DFT results

Within DFT (PBEsol), KMgZnBO3Br2 (space group R3) is found to have a calculated band gap of 4.2 eV.
Ag2TlBiCl6 (space group R3) (ε_biax = +1% in the (0001) plane) was studied in HSE06 hybrid DFT, where its calculated smallest direct gap equals 4.075 eV.
Within DFT (PBEsol), RbBaHgAs (space group F-43m) is found to have a lowest optical phonon at the zone centre (negative if imaginary) of 50.81 cm⁻¹ and a birefringence (extraordinary less ordinary index) of 0.000.
InGa2AuAs4 (space group Pmm2) was studied in DFT (PBEsol), where its calculated band gap equals 0.0 eV.